Calculated properties

AlO4Ta in Cmc21 by r2SCAN (remark: doubtful) => hole mass (harmonic mean over directions) 1.319 m_e
C4PbSi3 in P3m1 by LDA (remark: without LO-TO splitting) => top optical phonon 915 cm⁻¹